Simulation summary

manganese sulfate [Pmn2_1], 300 K by r2SCAN+U → percentage ratio of third-order to harmonic forces under classical thermal sampling 13, % of heat-carrying phonon scattering from 4ph processes 14, coherence contribution to lattice thermal conductivity in percent 10
HfCaSiO5 [C2/c], mobile holes (h⁺) by HSE06+SOC → S (900 K, doping 1e+18 cm⁻³) 812 μV K⁻¹, S (900 K, doping 1e+19 cm⁻³) 614 μV K⁻¹, S (900 K, doping 1e+20 cm⁻³) 416 μV K⁻¹, S (900 K, doping 1e+21 cm⁻³) 218 μV K⁻¹
AgCuCdSiS4 [I-4], at 300 K by r2SCAN meta-GGA → median mean free path of heat-carrying phonons 60 nm, median group velocity vg of the heat carriers 1.9 km/s, median relaxation time of heat-carrying phonons 27 ps
magnetoplumbite-type calcium hexaaluminate, n-type carriers by r2SCAN+SOC → S (300 K, doping 1e+18 cm⁻³) -395 μV K⁻¹, S (300 K, doping 1e+19 cm⁻³) -208 μV K⁻¹, S (300 K, doping 1e+20 cm⁻³) -68 μV K⁻¹
x-dicalcium silicate, 300 K by r2SCAN meta-GGA → percentage ratio of third-order to harmonic forces under classical thermal sampling 15, % of heat-carrying phonon scattering from 4ph processes 23, coherence contribution to lattice thermal conductivity in percent 53
ordered Cd0.5Zn0.5S [Pmc2_1] by r2SCAN meta-GGA → rms displacement u_rms of S along [100] at T = 298 K 0.103 Å, rms displacement of S along the b axis at 298 K 0.102 Å, square root of the c-axis mean-square displacement (MSD) of S at 298 K 0.102 Å
Al6Ga2Co [P-62m] by r2SCAN meta-GGA → unscreened plasma frequency 6.5 eV, vF,rms 0.98 ×10⁶ m/s, total DOS at the Fermi level (both spins) 0.26 per eV per atom, electron–phonon coupling constant λ 0.76, electron–phonon transport coupling constant λtr 0.89, median phonon energy weighted by α_tr²F(ω)/ω 7.1 meV
TaRhGe [Pnma], electrons by HSE06+SOC → S (900 K, doping 1e+18 cm⁻³) 7 μV K⁻¹, S (900 K, doping 1e+19 cm⁻³) 7 μV K⁻¹, S (900 K, doping 1e+20 cm⁻³) 4 μV K⁻¹, S (900 K, doping 1e+21 cm⁻³) -23 μV K⁻¹